Calculated properties

r²SCAN+rVV10 predicts that Ca$_4$BiAs$_2$ (I$\bar{4}$2d) has an imaginary part of the interband dielectric function at 3 eV of 11 and an imaginary part of the interband dielectric function at 5 eV of 10.
r2SCAN predicts that RuSi64 (P-43m) has a cell volume per atom of 19.9 Å3/atom.
r²SCAN + spin-orbit coupling predicts that CaIn$_2$F$_8$ (C2/m) has a valence-band spin splitting of 0.00 meV, a spin-splitting coefficient α$_{VB}$ of 0.00 eV Å, a conduction band spin-splitting energy of 0.00 meV and a CB spin-splitting coefficient α of 0.00 eV Å.
r2SCAN gives PtZn$_5$ (P$\bar{6}$2m) an average QTAIM atomic volume of Pt of 20.5 Å^3 and an average QTAIM atomic volume of Zn of 12.7 Å^3.
r2SCAN predicts that KNa$_2$RhF$_8$ (P2/m) has a distance between the nearest rhodium and fluorine atoms of 1.89 angstrom, a distance between the nearest sodium and fluorine atoms of 2.26 angstrom and a distance between the nearest potassium and fluorine atoms of 2.63 angstrom.
r²SCAN + spin-orbit coupling gives FrRbH$_2$Cl$_4$ (I422) a valence-band spin splitting of 72 meV, a spin-splitting coefficient α$_{VB}$ of 0.34 eV Å and a conduction band spin-splitting energy of 0.00 meV.
r2SCAN gives Ba2Pt4Sn3Bi (P-4m2) a principal component of the electric field gradient at the barium site of -2.04 ×10²¹ V/m², a quadrupole asymmetry parameter for barium of 0.53, a magnitude of e²qQ/h at the Ba site of 11.6 MHz, a highest pure quadrupole resonance frequency of barium of 6.08 MHz, a principal component of the electric field gradient at the bismuth site of -36.6 ×10²¹ V/m² and a quadrupole asymmetry parameter for bismuth of 0.00.
r2SCAN predicts that Sr$_2$Pa$_2$O$_5$Se$_2$ (I4/mmm) has a Bader partial charge averaged over Sr sites of 1.55 e, a Bader partial charge averaged over Pa sites of 2.89 e, a Bader partial charge averaged over O sites of -1.26 e and a Bader partial charge averaged over Se sites of -1.28 e.